First-principles data

- CuPdLa2Ge2 in P-6m2, No. 187, at 6 GPa: r²SCAN (remark: without LO-TO splitting) top zone-centre optical mode 249 cm-1
- CdHg2ZnTe4 in R3m: PBEsol (remark: without LO-TO splitting) top zone-centre optical mode 179 cm-1